Calculated properties

Q: What does r2SCAN+rVV10 give for monoclinic K2HgReCl8 (P2/m, No. 10)?
A: The mean Bader basin volume V_Bader of K is 21.3 Å³, the mean Bader basin volume V_Bader of Hg is 23.9 Å³, the mean Bader basin volume V_Bader of Re is 13.4 Å³ and the mean Bader basin volume V_Bader of Cl is 32.0 Å³.

Q: What does DFT (r2SCAN) give for DyNi2Ga3 (P6/mmm)?
A: The mean Bader basin volume V_Bader of Dy is 16.4 Å³, the mean Bader basin volume V_Bader of Ni is 14.4 Å³ and the mean Bader basin volume V_Bader of Ga is 15.7 Å³.

Task: estimate the DFT (r2SCAN) result for tetragonal Ta5Ge3 (I4/mcm, No. 140).
Answer: mean Bader basin volume V_Bader of Ta 15.7 Å³ and mean Bader basin volume V_Bader of Ge 17.8 Å³

Task: estimate the DFT (r2SCAN) result for Zn2GeSiAs4 (I-42m).
Answer: mean Bader basin volume V_Bader of Zn 15.4 Å³, mean Bader basin volume V_Bader of Ge 19.6 Å³, mean Bader basin volume V_Bader of Si 14.7 Å³ and mean Bader basin volume V_Bader of As 27.6 Å³

Q: What does DFT (r2SCAN) give for LiY4S5 (I4/m)?
A: The mean Bader basin volume V_Bader of Li is 3.8 Å³, the mean Bader basin volume V_Bader of Y is 15.1 Å³ and the mean Bader basin volume V_Bader of S is 28.6 Å³.

Task: estimate the DFT (r2SCAN) result for triclinic Zr2ON2 (P1, No. 1).
Answer: mean Bader basin volume V_Bader of Zr 10.9 Å³, mean Bader basin volume V_Bader of O 13.6 Å³ and mean Bader basin volume V_Bader of N 14.9 Å³

Q: What does DFT (r2SCAN) give for cristobalite-type BPO4 (I-4)?
A: The mean Bader basin volume V_Bader of B is 1.1 Å³, the mean Bader basin volume V_Bader of P is 2.6 Å³ and the mean Bader basin volume V_Bader of O is 14.8 Å³.

Q: What does DFT (r2SCAN) give for monoclinic KH3P2O6 (P21/c, No. 14)?
A: The mean Bader basin volume V_Bader of K is 21.5 Å³, the mean Bader basin volume V_Bader of H is 1.2 Å³, the mean Bader basin volume V_Bader of P is 5.6 Å³ and the mean Bader basin volume V_Bader of O is 18.8 Å³.

Task: estimate the DFT (r2SCAN) result for tetragonal W5Ge3 (I4/mcm, No. 140).
Answer: mean Bader basin volume V_Bader of W 15.4 Å³ and mean Bader basin volume V_Bader of Ge 14.6 Å³

Q: What does DFT (r2SCAN) give for orthorhombic Sc3Sn7 (Cmmm, No. 65)?
A: The mean Bader basin volume V_Bader of Sc is 13.2 Å³ and the mean Bader basin volume V_Bader of Sn is 28.6 Å³.

Task: estimate the r2SCAN+rVV10 result for Sn3P2Se6 (P-3).
Answer: mean Bader basin volume V_Bader of Sn 24.1 Å³, mean Bader basin volume V_Bader of P 19.4 Å³ and mean Bader basin volume V_Bader of Se 30.9 Å³

Q: What does DFT (r2SCAN) give for tetragonal Rb3AgF7 (P4/mbm, No. 127)?
A: The mean Bader basin volume V_Bader of Rb is 25.5 Å³, the mean Bader basin volume V_Bader of Ag is 10.8 Å³ and the mean Bader basin volume V_Bader of F is 15.8 Å³.

Q: What does DFT (r2SCAN) give for K3Na2LiPoO6 (Cc)?
A: The mean Bader basin volume V_Bader of K is 19.6 Å³, the mean Bader basin volume V_Bader of Na is 8.5 Å³, the mean Bader basin volume V_Bader of Li is 3.0 Å³, the mean Bader basin volume V_Bader of Po is 12.1 Å³ and the mean Bader basin volume V_Bader of O is 17.4 Å³.

Q: What does DFT (r2SCAN) give for Pd2Pt9Au (P4/mmm)?
A: The mean Bader basin volume V_Bader of Pd is 13.5 Å³, the mean Bader basin volume V_Bader of Pt is 15.8 Å³ and the mean Bader basin volume V_Bader of Au is 15.4 Å³.

Task: estimate the r2SCAN+rVV10 result for tetragonal Rb2IrBr2Cl4 (I4/mmm, No. 139).
Answer: mean Bader basin volume V_Bader of Rb 26.5 Å³, mean Bader basin volume V_Bader of Ir 14.6 Å³, mean Bader basin volume V_Bader of Br 32.5 Å³ and mean Bader basin volume V_Bader of Cl 28.5 Å³

Q: What does r2SCAN+rVV10 give for orthorhombic Ba2GaBiSb (Pmmn, No. 59)?
A: The mean Bader basin volume V_Bader of Ba is 30.8 Å³, the mean Bader basin volume V_Bader of Ga is 25.8 Å³, the mean Bader basin volume V_Bader of Bi is 48.1 Å³ and the mean Bader basin volume V_Bader of Sb is 53.4 Å³.

Q: What does r2SCAN+U give for rhombohedral Li2Fe3PtO8 (R-3m, No. 166)?
A: The mean Bader basin volume V_Bader of Li is 3.3 Å³, the mean Bader basin volume V_Bader of Fe is 7.4 Å³, the mean Bader basin volume V_Bader of Pt is 12.3 Å³ and the mean Bader basin volume V_Bader of O is 13.6 Å³.